Computed values

r2SCAN meta-GGA run on YCrB4 (Pbam, orthorhombic) finished: absorption of a small sphere in water (400 to 700 nm) = 12 μm²/μm³, absorption of a small sphere in water (700 to 1350 nm) = 3.8 μm²/μm³
r2SCAN meta-GGA run on ZrIrAl5 (P4/mmm, tetragonal) finished: absorption of a small sphere in water (400 to 700 nm) = 16 μm²/μm³, absorption of a small sphere in water (700 to 1350 nm) = 7.0 μm²/μm³
r2SCAN meta-GGA run on Ca3Ni6PtC2 (R-3m, rhombohedral) finished: absorption of a small sphere in water (400 to 700 nm) = 19 μm²/μm³, absorption of a small sphere in water (700 to 1350 nm) = 5.5 μm²/μm³
r2SCAN meta-GGA run on Na2Sc2Bi2O (I4/mmm) finished: absorption of a small sphere in water (400 to 700 nm) = 10 μm²/μm³, absorption of a small sphere in water (700 to 1350 nm) = 5.2 μm²/μm³